{"formula": "amorphous HfO2 on amorphous InGa3Zn2O8", "case": "Hf atom (bonded to 1 F at 1.95 Å and 5 O at 1.98 to 2.40 Å; bonded to the added F; 0.6 Å into the amorphous HfO2 from the interface) at an O vacancy with added 2 F (charge 0; 1.4 Å into the amorphous InGa3Zn2O8 from the interface) in a stack", "xc": "r2SCAN ΔSCF on HSE06 geometries", "remark": "atoms' shifts narrowly missed their lab check; one small model of the interface; includes a wider rearrangement of the stack; the frozen core made Hf's shifts 21% too large in test molecules", "Hf 4f chemical shift relative to the same atom in the absence of the defect [eV]": -0.35}
{"formula": "3C-SiC", "sg": "No. 216", "case": "substitutional Ga on the Si site, 3C polytype, charge 0, spin 1/2, about C3v symmetry, nucleus: C with 3 Si at 1.86 Å and 1 Ga at 2.11 Å, with the most spin", "xc": "r2SCAN on HSE06 geometries", "site spin magnetisation (Voronoi-cell integration) [electrons]": 0.235}
{"formula": "uncovered Cu(100) substrate", "case": "one impact of a neutral 50 eV Ar atom, incident at 90° to the surface plane, undeflected path 0.95 Å from one Cu and 1.75 Å from a second, both in the topmost layer, target temperature 0 K, depth increasing inward from the highest host atom", "xc": "r2SCAN molecular dynamics", "remark": "one trajectory, not a mean", "r(projectile–nearest atom) at t = 0.8 fs [Å]": 3.98, "r(projectile–nearest atom) at t = 5 fs [Å]": 3.36, "r(projectile–nearest atom) at t = 9.2 fs [Å]": 2.74, "r(projectile–nearest atom) at t = 13.4 fs [Å]": 2.14, "r(projectile–nearest atom) at t = 17.7 fs [Å]": 1.60, "r(projectile–nearest atom) at t = 21.7 fs [Å]": 1.36}
{"formula": "amorphous InGaZnO_x (In/Ga/Zn molar ratio 1/3/2)", "case": "Zn atom (bonded to 4 O; 3.30 Å from the defect) at an O vacancy (charge 0; the missing O was bonded to 1 In and 2 Ga; nearest metals Ga at 1.6 Å, Ga at 1.8 Å, In at 2.5 Å, Ga at 3.0 Å and Zn at 3.2 Å)", "xc": "r²SCAN", "remark": "such values missed their lab check; a learned potential made the glass", "zinc-67 quadrupolar coupling C_Q [MHz]": -23.1, "asymmetry parameter η of the electric field gradient tensor": 0.83}
{"formula": "missing aluminum atom near the interface of Al0.25Ga0.75N coherently grown on GaN(0001)", "case": "Al0.25Ga0.75N side, 4.2 Å from interface 1, adjacent GaN (0001) with Ga polarity, 4 N bonded site", "xc": "HSE", "remark": "one site in one model; this method missed its lab check; includes rebonding", "vertical transition level relative to the valence band maximum of GaN, q = -2 → -3 [eV]": 2.91, "reorganization energy in the final charge state, q = -2 → -3 [eV]": 0.79, "vertical transition level relative to the valence band maximum of GaN, q = -3 → -2 [eV]": 1.54, "reorganization energy in the final charge state, q = -3 → -2 [eV]": 0.59, "ΔQ between the relaxed geometries of charge states -2 and -3 [amu^½ Å]": 2.9}
{"formula": "gaseous 2-C4F6", "case": "name: hexafluoro-2-butyne", "xc": "G0W0@ωB97X-D3(BJ)//ωB97X-D3(BJ)", "binding energy of the occupied level numbered 1 from the HOMO, degenerate sets counted once [eV]": 12.8, "binding energy of the occupied level numbered 2 from the HOMO, degenerate sets counted once [eV]": 15.6, "binding energy of the occupied level numbered 3 from the HOMO, degenerate sets counted once [eV]": 15.9, "binding energy of the occupied level numbered 4 from the HOMO, degenerate sets counted once [eV]": 16.2, "binding energy of the occupied level numbered 5 from the HOMO, degenerate sets counted once [eV]": 16.6, "binding energy of the occupied level numbered 6 from the HOMO, degenerate sets counted once [eV]": 17.6}
{"formula": "NiCl2(10-14)", "case": "ligand transfer Cl* + SiI(CH3)3 → I* + SiCl(CH3)3, which hands I to a top Ni atom (originally bonded to 5 Cl), 1.44 nm² cell", "xc": "rev-vdW-DF2//r2SCAN+rVV10", "remark": "r2SCAN+rVV10 missed its lab check on barriers", "activation barrier relative to the adsorbed state [eV]": 0.96, "E_TS − E_separated reactants [eV]": 0.22, "barrier for the reverse step, starting from the adsorbed products [eV]": 0.48}
{"formula": "monoclinic HfO2", "sg": "P21/c", "case": "Mg on Hf's site next to N on O's site, charge 0, spin 1/2, on the O site with 3 Hf at a mean 2.08 Å, about C1 symmetry, nucleus: O with 1 N at 1.37 Å, 1 Mg at 2.16 Å and 1 Hf at 2.19 Å, 1.37 Å from the atom with the most spin", "xc": "r2SCAN on HSE06 geometries", "C_Q(¹⁷O) [MHz]": -12.4, "site spin magnetisation (Voronoi-cell integration) [electrons]": 0.177}
{"formula": "Ni dopant at the coincident-lattice interphase boundary between Rh(111) and body-centred cubic Ta(110)", "case": "interfacial solute density of one atom per 0.75 nm², 6:5 surface cells in coincidence at 19.5°, tantalum layer strained by -0.4% and -2.4%", "xc": "r²SCAN", "remark": "this method missed its lab check; an idealized interface, with no sites tried inside the Ta; the host has moments that may be an artifact; the conductor would break within itself first", "solute-induced change in the work of separation per solute atom in the Rice-Wang model, solute on the Ta side after fracture (negative = embrittling) [eV]": -0.27, "solute-induced change in work of separation, with the solute on the Ta side after fracture [J m-2]": -0.06}
{"formula": "TiSi", "sg": "No. 62", "case": "substitutional Y on the Si site, Δμ_i ≤ 0 and vacancy E_f ≥ 0 as the only bounds on the rich limits, no limits from other compounds", "xc": "optB86b-vdW on r2SCAN geometries", "remark": "not checked against measurements", "heat of solution of bulk yttrium at the Ti-rich limit [eV]": 2.85, "heat of solution of bulk yttrium at the Si-rich limit [eV]": 4.40}
{"formula": "reaction CoCp(CO)2* → CoCp(CO)* + CO* on Co/Si-terminated CoSi(100) precovered with 5.1 I per nm²", "case": "in-plane cell area 1.56 nm²", "xc": "optB88-vdW//rev-vdW-DF2", "remark": "the same calculation in rev-vdW-DF2 missed its lab check on clean surfaces' barriers", "activation barrier relative to the adsorbed reactant [eV]": 0.66, "apparent activation energy relative to the gas-phase reactant [eV]": 0.05, "ΔE_TS relative to the clean surface (gas-phase reference for both) [eV]": 1.96}
{"formula": "one Sr atom on free-standing monolayer 1T-PtS2 with one S vacancy in the upper face", "xc": "RPBE on r2SCAN+rVV10 geometries", "remark": "the same calculation in r2SCAN+rVV10 missed its lab check", "E_ads at the most favorable site, referenced to the isolated atom, positive for binding [eV]": 3.27, "transition-state energy relative to the isolated atom, for passage through the sheet [eV]": -0.34, "energy of the lowest-energy site referenced to the adatom on the pristine sheet [eV]": -1.36, "energy of the penetration transition state referenced to the adatom on the pristine sheet [eV]": 1.58}